First-principles data

gas-phase reaction of RhCl(PF3) with SiH4 giving the oxidative-addition product RhH(SiH3)Cl(PF3) by PBE0-D3(BJ) on a saddle from the learned potential OrbMol-v2 (remark: not checked against measurements; DFT didn't confirm this saddle) -> zero-point-exclusive TS energy relative to the reactants at infinite separation (S = 0 path, elementary step 2 of 2) -75.5 kJ/mol
clean NiAl(110), I atom (in I3Ti; bonded to Ti; one of 2 alike) of reacted TiI4 (split into I3Ti (on Ni) and I (on Al and Ni)), coverage 1.08 × 10¹⁴ cm⁻² by PBEsol ΔSCF on r2SCAN+rVV10 geometries (remark: not checked against measurements; other products may be lower) -> core-level I 3d5/2 binding-energy shift (relative to I bonded to Ti in gaseous titanium tetraiodide, after adding the adsorbate-free surface's work function) -1.74 eV
gas-phase ion-pair formation e⁻ + SnMe3(NEt2) → SnMe2(NEt2)⁺ + CH3⁻ + e⁻ by PBE0-D3(BJ)//ωB97X-D3(BJ) (remark: not checked against measurements) -> 0 K thermochemical limit for the reaction 8.68 eV
Mo(110) with 0.9×10¹⁴ F/cm² on its terrace, etch step *MoF2 + *F → MoF3(g) (the Mo is an adatom, and takes F from the terrace), lateral cell area of 1.12 nm² by transition-state theory on RPBE//r2SCAN+rVV10 (remark: not checked against measurements; the products lie above the transition state) -> log10 of the rate coefficient for barrier crossing in s⁻¹ at 25 °C -0.5, log10 of the rate coefficient for barrier crossing in s⁻¹ at 250 °C 5.2, log10 of the rate coefficient for barrier crossing in s⁻¹ at 600 °C 8.2
amorphous In-Ga-Zn oxide (In:Ga:Zn = 4:1:1), In atom (bonded to 5 O; 3.55 Å from the defect) at an O vacancy holding two H (charge +2; as one H on metal and a hydroxyl; the missing O was bonded to 2 In, 1 Ga and 1 Zn; nearest metals In at 1.6 Å, Ga at 2.4 Å, In at 2.5 Å, Zn at 2.8 Å and In at 3.7 Å) by r2SCAN meta-GGA (remark: not checked against measurements; a learned potential made the glass; without the cell's charged background, about 0.2 eV higher per unit of positive charge; with the core hole its sign may differ) -> initial-state In 1s core-level shift (CLS) from the mean In binding energy in the defect-free film 0.06 eV, initial-state indium 1s core-electron binding energy minus that of the same atom without the defect -0.01 eV
NbP (space group No. 109), suspended (100)-oriented film, 1.17 nm in thickness,, 7 atomic layers thick, [001] transport direction, T = 300 K by RPBE on rescaled r2SCAN geometries (remark: not checked against measurements; functionals differ widely on its moments) -> Sharvin conductance per unit width with EF shifted by -0.2 eV 2.41 G₀/nm, Sharvin conductance per unit width with EF shifted by -0.1 eV 2.48 G₀/nm, Sharvin conductance per unit width with EF shifted by +0.1 eV 1.59 G₀/nm, Sharvin conductance per unit width with EF shifted by +0.2 eV 2.16 G₀/nm
LaGa6 (space group No. 125), r2SCAN lattice parameters and atomic positions by r2SCAN + Boltzmann transport with a constant mean free path (remark: this method missed its lab check; so anisotropic that a polycrystal's value can lie far from the mean) -> apparent Hall density at T = 295 K based on the magnitude of the average RH 0.677 ×10²² cm⁻³, Hall mobility per nm of mean free path at 295 K 3.18 cm2/V·s
amorphous In-Ga-Zn oxide (In:Ga:Zn = 2:1:2), O atom (neighbours Ga at 1.85 Å (which has 4 O), Zn at 1.91 Å (4 O), Zn at 2.05 Å (5 O), Zn at 2.08 Å (5 O)), defect-free, quenched sample 3 by HSE06 ΔSCF on r2SCAN geometries (remark: not checked against measurements; a learned potential made the glass) -> ΔBE(O 1s) relative to the O mean in the defect-free film 0.25 eV